Computed values

Q: What does DD-RSH-CAM give for F on the O site (F_O) in monoclinic V2O5 [Cc] (site 4a at 0.39 0.24 0.61) (remark: further charges may be stable)?
A: The (+/0) charge transition level above the VBM is 2.37 eV and the donor ionization energy (+/0) is 1.85 eV.

Task: estimate the HSE06 hybrid DFT result for the (0001) surface plane of trigonal SrZn2P2 [P-3m1] (top layer Zn, then P, from the bulk band edges).
Answer: conduction band minimum below the vacuum level 3.3 eV